Crystal	Space group	System	Functional	Remark	Result
Mo2S3Se	P3m1	-1.5% uniaxial strain along [1-100]	GFN1-xTB (tight binding)	doubtful: it relaxed to a cell whose proportions differ from the given one's by over 8%	strain energy per atom 1.762 meV per atom; axial stress under uniaxial loading (tensile positive) -2.062 GPa
Pb2AsTaS6	C2/m	-	PBE0	-	calculated smallest direct gap 1.771 eV
trigonal MgZn3S4	P3m1, no. 156	-	DFT-PBEsol	-	unit-cell edge length a 3.831 angstrom; cell length c 12.59 angstrom; ρ 3.617 g/cm^3; mean distance to the closest neighbouring atom 2.332 angstrom; shortest Mg–neighbor distance in the first coordination shell 2.392 angstrom; distance from Mg to its farthest first-shell neighbor 2.454 angstrom
monoclinic ZrHf3O8	Cm, no. 8	-	DFT-PBEsol	-	calculated smallest direct gap 4.832 eV
rhombohedral MgTiO3	R3m, no. 160	-	DFT-r2SCAN	-	effective mass of electrons 0.47 m_0
cubic ZrCoP	F-43m, no. 216	-	DFT-PBEsol	doubtful	effective mass of electrons 2.56 m_0
monoclinic Ge3Si3N8	Pm, no. 6	uniaxial [001] strain of +2%, laterally clamped	DFT-PBE	-	effective mass of electrons 0.35 m_0
trigonal Al2PAs	P3m1, no. 156	biaxially strained by +1.5% in the (0001) plane	GFN1-xTB (tight binding)	-	strain energy per atom 4.177 meV per atom; mean biaxial stress (tension positive) 2.016 GPa